First-principles data

Task: estimate the rev-vdW-DF2 result for the band of the Si-O stretch of OH bonded to Si (mixed with the bend of OH bonded to Si; motion of the slab's own bonds; the lower in wavenumber of 2 such; one mode per cell) at the reacting site after the step O-H* + O-Ru(EtCp)* → (O)2Ru* + EtCpH (earlier: Ru(EtCp)(dmpd) binds at O-H and loses dmpd as Hdmpd; dmpd = 2,4-dimethylpentadienyl) on amorphous SiO2 surface with 4.1 OH groups per nm² (supercell cross-section 1.5 nm²) (remark: such values missed their lab check in r2SCAN+rVV10; one small patch, and a learned potential made the glass; the product may have lower forms).
Answer: harmonic vibrational frequency 827 cm-1

Task: estimate the PW6B95-D3(BJ)//ωB97X-D3(BJ) result for the gas-phase oxidative addition Co(CO)3 + CH4 → CoH(CH3)(CO)3 (remark: the same calculation in ωB97M-V missed its lab check on transition metals' reaction enthalpies; a species has a lower, rearranged form).
Answer: enthalpy of reaction at 298 K 90.1 kJ/mol

Task: estimate the r2SCAN meta-GGA result for a Zn atom (bonded to 4 O; 3.62 Å from the defect) at an O vacancy holding one H (charge -1; as H on metal; the missing O was bonded to 2 In and 2 Zn; nearest metals Zn at 1.8 Å, Zn at 1.9 Å, In at 2.4 Å, In at 3.1 Å and Zn at 3.5 Å) in amorphous mixed oxide of indium, gallium and zinc in the atomic proportions 2:1:3 (remark: such values missed their lab check; a learned potential made the glass; the structure isn't a minimum in HSE06; it may ionize in a larger cell; metals trap two of the electrons, and in HSE06 such forms are almost never as stable as charge +1).
Answer: ⁶⁷Zn quadrupolar coupling constant C_Q 19.8 MHz and quadrupole asymmetry parameter η 0.70

Q: What does LAK with a full core hole on r2SCAN geometries give for an O atom (of a hydroxyl; neighbours Zn at 1.99 Å (which has 4 O), Zn at 2.13 Å (4 O), In at 2.29 Å (6 O); H at 0.989 Å; 0.99 Å from the defect) at interstitial H (charge +1; as a hydroxyl; nearest metals Zn at 2.5 Å, Zn at 2.5 Å, In at 2.7 Å, In at 2.9 Å and Zn at 3.1 Å) in amorphous In-Zn oxide (In:Zn = 1:2) (1 eV broadening, energy scale calibrated to ZnO's measured peak) (remark: not checked against measurements; a learned potential made the glass; includes a lasting rearrangement of the glass)?
A: The oxygen K-edge photoabsorption cross section at peak 1 of 2 is 1.58 Mb and the peak absorption cross section at the oxygen K edge (2nd peak out of 2) is 0.44 Mb.

Q: What does GGA-PBEsol give for the band of the C-C stretch of CH3 bonded to C (mixed with the rock of CH3 bonded to C; bend of CH bonded to two C and Ru; the lower in wavenumber of 2 such; one mode per cell) at the reacting site after the step Si-H* + Ru(EtCp)(dmpd) → Si-Ru(EtCp)* + Hdmpd (dmpd = 2,4-dimethylpentadienyl) on 2×1-reconstructed (100) face of silicon with one hydrogen atom chemisorbed on every dimer atom (supercell cross-section 1.2 nm²) (remark: not checked against measurements; the product may have lower forms; rough, from few k-points)?
A: The in-plane IR intensity per cell (x + y) is 2.3 km/mol.

Q: What does r2SCAN on r2SCAN+rVV10 geometries give for a C atom (in a molecule with no bond to the surface; bonded to 3 H and C; one of 4 alike) of intact adsorbed SiH2(NEt2)2 on β-Si3N4(0001) with 6.0 NH2 and 6.0 NH per nm² (coverage 0.67 per nm²)?
A: The ground-state Bader charge of C is 0.01 e, the Bader charge on core-ionised C, counting the hole's positive charge is -1.08 e, the increase in the adsorbate's Bader electron population with the core hole (an overestimate of the charge transfer) is 0.05 and the range (max − min) of C 1s shifts over like atoms in the initial-state approximation is 0.30 eV.

Task: estimate the r2SCAN meta-GGA result for a Si vacancy near the SiO2 interface with fully relaxed (001)-oriented Si0.25Ge0.75 (1.0 Å into the Si0.25Ge0.75 from interface 1, at a site bonded to 1 Ge + 1 O + 2 Si, Fermi level at the VBM of Si0.25Ge0.75, against Si) (remark: one site in one model; the defect moves or rebonds away from this site; its rebonding leaves an atom further out short of a bond; not converged with the cell's size; not checked against measurements).
Answer: formation energy (q = -3) 4.43 eV

Q: What does r2SCAN meta-GGA give for Fe on Ga's site with added H near the interface of Al2O3 on GaN(0001) (3.4 Å into the GaN from its (0001) gallium-face interface with Al2O3 (interface 1)) (remark: one site in one model; the passivant doesn't stay bonded at the defect; its depth differs with its charge; not checked against measurements)?
A: The +1/0 CTL relative to the GaN VBM is 0.99 eV.

Task: estimate the optB88-vdW on rev-vdW-DF2 geometries result for an ordered monolayer of the phosphonic acid C12H27O3P (R-PO(OH)2 → RPO3H* + ½ H2, R = dodecyl) on bare Pt(111) (4.28 molecules per nm², 2 per cell) (remark: not checked against measurements).
Answer: energy of reaction per attached molecule starting from the unfunctionalised substrate and the gas (negative if downhill) -2.20 eV

Q: What does r2SCAN+rVV10 give for HNMe2 adsorbed on AlN(10-10), with one OH on each top Al and one H on each top N (non-dissociative adsorption, θ = 1.08 nm⁻²) (remark: the surface is metastable, as it has a lower form)?
A: The min. d(H···N), H-bond with surface O-H as the donor is 1.71 angstrom.

Q: What does optB88-vdW on rev-vdW-DF2 geometries give for an ordered monolayer of the phosphonic acid C18H39O3P (R-PO(OH)2 → RPO3H* + H*, R = octadecyl, H* on a surface anion) on unfunctionalized GaN(10-10) (4.06 molecules per square nanometre, with 2 in the computational cell) (remark: not checked against measurements; protons moved, so the layer isn't quite the equation's product)?
A: The energy of reaction per attached molecule starting from the unfunctionalised substrate and the gas (negative if downhill) is -6.43 eV.

Task: estimate the DD-RSH-CAM result for an interstitial silver atom (Ag_i) in diamond (C) (remark: a lower state may be missing; not converged with the cell's size; less sure for a partly filled d or f shell; this method missed its lab check).
Answer: transition level ε(0/1-) measured from the VBM 3.05 eV and transition level ε(0/1-) measured down from the CBM 2.51 eV

Task: estimate the RPBE result for O diffusion along the coincidence interface of Cu(111) with Ta-terminated trigonal Ta2N(0001) (matched at 13:9 surface cells, rotated by 13.9°, Ta2N strained by -1.2% and -1.2%) (remark: the same calculation in r2SCAN missed its lab check; an idealized interface).
Answer: O interstitial migration barrier along [-101] 1.37 eV and O interstitial migration barrier along [1-21] 1.37 eV

Q: What does PBEsol on HSE06 geometries give for zirconium-site gold (Au_Zr) in baddeleyite (ZrO2) (charge -2, spin 1/2, about C1 symmetry, nucleus: Au with 4 O at 2.06 to 2.22 Å, part of the defect and with the most spin) (remark: transition-metal guests' couplings missed their lab check; the orbital term is left out, and may be large)?
A: The A_iso(¹⁹⁷Au) is -121 MHz and the b(¹⁹⁷Au) (A∥ = A_iso + 2b) is -22.5 MHz.

Q: What does rev-vdW-DF2 + harmonic transition-state theory give for outward hopping of atomic F at the Cu(111) facet (subsurface (up to 2.15 Å deep) → surface, most stable site of each, for the weakest-bound F at 5.9 atoms/nm² (3/cell), others still adsorbed) (remark: not checked against measurements; a host atom moved far off its site; metastable, as a structure with another adatom moved lies lower; a lower route may have been missed; rough, as the saddle is mainly a motion of other atoms; the saddle leads to a state with another adatom moved)?
A: The decadic logarithm of the 200 °C rate coefficient in s⁻¹ is 11.9, the decadic logarithm of the 300 °C rate coefficient in s⁻¹ is 12.0 and the decadic logarithm of the 400 °C rate coefficient in s⁻¹ is 12.1.

Task: estimate the r2SCAN meta-GGA result for an O atom (bonded to 3 Ga; 3.07 Å from the defect) at an O vacancy with one H 3.9 Å away (charge +1; as H on metal; the missing O was bonded to 3 Ga; the metals nearest to the vacant site are Ga at 1.8 Å, Ga at 2.1 Å, Ga at 2.4 Å, Ga at 2.9 Å and Ga at 3.2 Å) in amorphous Ga-Zn oxide (Ga:Zn = 5:1) (remark: such values missed their lab check; a learned potential made the glass).
Answer: electric quadrupole coupling constant C_Q of the O-17 nucleus 6.08 MHz and quadrupole asymmetry parameter η 0.08

Q: What does r2SCAN on HSE06 geometries give for oxygen-site sulfur adjacent to hafnium-site tungsten (S_O–W_Hf) in baddeleyite-type HfO2 (charge +1, spin 1/2, on the O site with 4 Hf at a mean 2.20 Å, about C1 symmetry, nucleus: O with 1 W at 1.95 Å and 2 Hf at 2.10 Å, 1.95 Å from the atom with the most spin) (remark: the sign means little, as η is near 1)?
A: The eQV_zz/h at the ¹⁷O nucleus is -1.94 MHz.

Q: What does HSE06 on r2SCAN geometries give for an extra Al atom in amorphous As2Se3 (mean over cells' lowest sites) (remark: not checked against measurements; a learned potential made the glass; the guest binds to a flaw of the glass in some cells; a charge between them is left out, as it didn't stay on the guest)?
A: The transition level ε(3+/1+) measured from the VBM is 0.30 eV.

Task: estimate the binary-encounter-Bethe (BEB) theory on G0W0 levels//ωB97X-D3(BJ) result for gaseous MoOF4 (name: tetrafluorooxomolybdenum) (remark: not checked against measurements).
Answer: peak total electron-impact ionisation cross-section 9.86 Å² and electron energy at the ionization cross section maximum 114 eV

Q: What does r2SCAN meta-GGA give for C migration along the Ti-terminated Ir(111)/TiN(111) coincidence interface (16:13 supercell match, relative rotation 13.9°, with the strain (0.8% and 0.8%) applied to TiN) (remark: this method missed its lab check; an idealized interface)?
A: The C interstitial migration barrier along [-101] is 2.74 eV and the C interstitial migration barrier along [1-21] is 2.74 eV.

Task: estimate the LAK on r2SCAN geometries result for an In atom (bonded to 5 O; 3.17 Å from the defect) at an O vacancy holding two H (charge 0; as two H on metals; the missing O was bonded to 1 In, 1 Ga and 1 Zn; nearest metals Ga at 1.8 Å, Zn at 1.9 Å, In at 2.2 Å, Ga at 3.2 Å and Ga at 3.5 Å) in amorphous mixed oxide of indium, gallium and zinc in the atomic proportions 3:2:1 (remark: such values missed their lab check, which had only other elements; a learned potential made the glass).
Answer: ¹¹⁵In NQCC (C_Q) -242 MHz

Task: estimate the LAK ΔSCF on r2SCAN geometries result for an O atom (neighbours Zn at 1.99 Å (which has 4 O), Zn at 2.07 Å (3 O), In at 2.11 Å (5 O), In at 2.22 Å (6 O); 3.22 Å from the defect) at an O vacancy (charge 0; the missing O was bonded to 4 Zn; nearest metals Zn at 1.6 Å, Zn at 1.7 Å, Zn at 1.8 Å, Zn at 1.8 Å and Ga at 3.5 Å) in amorphous In-Ga-Zn oxide (In:Ga:Zn = 1:1:4) (remark: not checked against measurements; a learned potential made the glass).
Answer: O 1s BE shift vs. mean O BE of the defect-free film 0.05 eV

Task: estimate the LAK on r2SCAN geometries result for Sc-doped InGaZnO4 (R3m, 11.1% of Ga sites substituted, 1.4×10²¹ cm⁻³) (Ga/Zn layer-ordered crystal, periodic neutral dopants, pristine r2SCAN cell, no SOC) (remark: not checked against measurements).
Answer: ratio of free-carrier concentration in the host bands to dopant concentration 0.00

Task: estimate the RPBE on rescaled r2SCAN geometries result for the bound B–vacancy pair, with the vacancy on the N site, in MoN in Pnma, orthorhombic (B coordination: 6 Mo, incl. E_f(V_N) vs. elemental N, B source: B2H6, H2 released) (remark: not checked against measurements; the defect's cell may have distorted, which slightly raises its energy).
Answer: solution energy E_sol excluding zero-point energy 0.70 eV and E_sol incl. r2SCAN ZPE 0.40 eV

Task: estimate the r2SCAN ΔSCF on HSE06 geometries result for an O atom (bonded to 2 Si at 1.66 Å with an angle of 157°; 1.4 Å from the defect's centre; 0.3 Å into the Si0.75Ge0.25 from the Si0.75Ge0.25/SiO2 interface at the channel's upper face) at a Si vacancy (charge -2; 1.7 Å into the Si0.75Ge0.25 from the Si0.75Ge0.25/SiO2 interface at the channel's upper face) in a stack of HfO2/SiO2 on Si0.75Ge0.25(001) strained to Si (remark: atoms' shifts narrowly missed their lab check; one small model of the interface; the alloy is an ordered stand-in; atoms move off their sites; includes this model's interface dipole).
Answer: O 1s core-electron binding energy (CEBE) minus its mean inside the amorphous SiO2 on the channel's top face without the defect -1.85 eV

Task: estimate the HSE06 hybrid DFT result for the sulfur–vacancy pair (S_Ge–v_Ge) in alpha-Ge (at the measured lattice, charge -1, spin 1/2, about Cs symmetry, nucleus: Ge with 4 Ge at 2.45 to 2.49 Å, 4.33 Å from the atom with the most spin, mean of 2 alike) (remark: probably depends on the cell's size; sensitive to the k-mesh).
Answer: atomic spin population (Voronoi partitioning) 0.037 electrons, Ns↑ − Ns↓ in the atom's PAW sphere 0.003 electrons, p-projected spin magnetization within the atom's PAW sphere 0.019 electrons and d-projected spin magnetization within the atom's PAW sphere 0.001 electrons

Q: What does r2SCAN+rVV10 give for AlN with dual cation substitution by Zn (16.7%) and Si (16.7%) in the layered-hexagonal (h-BN-type) phase, layers held planar (Al32Zn8Si8N48 SQS supercell, one configuration, coherent with wurtzite (0001) at 0% biaxial strain)?
A: The volume per cation site is 19.12 Å³, the axial ratio c/a is 1.485 and the mean of the two in-plane normal stresses (positive in tension) is -27.0 GPa.

Task: estimate the r2SCAN meta-GGA result for an H atom (of a hydroxyl; nearest O at 0.975 and 1.79 Å; its O has Ga at 1.95 Å (which has 5 O), In at 2.16 Å (5 O)) at interstitial H (charge +1; as a hydroxyl; nearest metals Ga at 2.4 Å, Ga at 2.4 Å, In at 2.8 Å, In at 2.9 Å and Ga at 3.0 Å) in amorphous In-Ga oxide (In:Ga = 1:1) (remark: such values missed their lab check, which had only other elements; a learned potential made the glass; includes a lasting rearrangement of the glass).
Answer: ²H quadrupole coupling C_Q (eQV_zz/h) 0.262 MHz and quadrupole asymmetry parameter η 0.03

Q: What does PBEsol on r2SCAN geometries give for La on Nb's site in NbSi2 in P6222 (rich limits set by the pure elements or spontaneous vacancies, ignoring other compounds) (remark: not checked against measurements)?
A: The La impurity formation energy in the Nb-rich limit, referenced to bulk La is 4.11 eV and the La impurity formation energy in the Si-rich limit, referenced to bulk La is 2.13 eV.

Q: What does r2SCAN+rVV10 give for a free-standing (001) film of 6 cation layers cut from monoclinic (P21/c) Hf0.5Zr0.5O2 (Hf and Zr in alternate planes, 2×1 cell, bare, doped with 1 Ge for Hf per 53 Å² cell, dopants in the second cation layer at the face with the lower vacuum level before doping) (remark: this method missed its lab check)?
A: The ΔE_seg(Ge) relative to the middle of the film, < 0 if favorable is -0.086 eV per Ge.

Q: What does optB88-vdW//rev-vdW-DF2 give for the reaction Al(C2H5)Br* → Al(C2H5)* + Br* on Al-terminated D023-ZrAl3(110) (remark: the same calculation in rev-vdW-DF2 missed its lab check)?
A: The energy barrier for the surface reaction from the adsorbed initial state is 0.08 eV.

Q: What does r2SCAN+rVV10 give for ZrO2 + 12.5 at.% La + 6.25 at.% W (cation basis), orthorhombic Pbca, antipolar (0 GPa, Zr26La4W2O64 quasirandom supercell, single configuration)?
A: The volume per cation site is 35.06 Å³.